Simulation summary

crystal & symmetry & functional & ΔE_f [eV per atom] & observed \\
\hline
LiSnN & P63mc & r2SCAN+rVV10 & -0.30 & - \\
CaBeO2 & I-42d & DFT-r2SCAN & -2.91 & - \\
La15Ni9O32 & P1 & r2SCAN+U & -2.90 & - \\
NdCdAsO & P4/nmm & DFT-r2SCAN & -1.93 & - \\
NaZr2N3 & C2/m & DFT-r2SCAN & -1.55 & - \\
Tb2CdS4 & Pnma & DFT-r2SCAN & -1.93 & - \\
Li2MoO4 & Fd-3m & r2SCAN+U+rVV10 & -2.21 & Li2MoO4 (R-3): formation enthalpy = -363.36 kcal/mol (298 K) \\
Pb2Ti3O8 & C2/m & r2SCAN+rVV10 & -2.74 & - \\
full-Heusler Ru2VSi & - & DFT-r2SCAN & -0.64 & - \\
PbZrSiO5 & C2/c & DFT-r2SCAN & -2.85 & - \\
Pb2HfO6 & Pbcn & DFT-r2SCAN & -1.89 & - \\
Ag2Hg2PdF18 & P-3 & DFT-r2SCAN & -1.16 & - \\
Al17P18H3 & Cm & DFT-r2SCAN & -0.65 & - \\
Pr5In2As4 & I4/mmm & DFT-r2SCAN & -1.43 & - \\
Ca2MoH6 & Fm-3m & DFT-r2SCAN & -0.38 & - \\
Sc2Th3N6 & C2/m & DFT-r2SCAN & -1.61 & - \\
HoCoC2 & Amm2 & DFT-r2SCAN & -0.41 & - \\
Cs3Nb9Sb7 & P-6m2 & r2SCAN+rVV10 & -0.36 & - \\
Cd5(OH)S4Cl & P21/m & HSE06+D3 & -0.87 & - \\
filled skutterudite PrRu4As12 & - & DFT-r2SCAN & -0.53 & - \\
Au3Sb4P8IF48 & P-1 & HSE06+D3 & -2.29 & - \\
Ba3Si4C6 & P6/mmm & DFT-r2SCAN & -0.27 & - \\
BaNi5Ga3 & P4/mbm & DFT-r2SCAN & -0.31 & - \\
K2LiV5O14·5H2O & P-1 & DFT-r2SCAN & -1.93 & - \\
Ba16CuHf3O24 & P-1 & r2SCAN0 & -2.88 & - \\
NiGe (nickel germanide) & Cmcm & DFT-r2SCAN & -0.08 & - \\
La5Ni2Si3 & P21/m & DFT-r2SCAN & -0.66 & - \\
BaPtSb & P-6m2 & DFT-r2SCAN & -1.09 & - \\
NaHf4AlSb2N2 & P63/mmc & r2SCAN+rVV10 & -0.98 & - \\
Mn5Rh4Au4Si & Cmmm & DFT-r2SCAN & -0.47 & - \\
Y2HfS5 & C2/m & DFT-r2SCAN & -2.14 & - \\
half-Heusler ZrIrAs & F-43m & DFT-r2SCAN & -1.06 & - \\